Simulation summary

GaAl2P3 (space group Cm) | PET-OMat-S (machine-learned potential) | enthalpy of formation: -0.56 eV per atom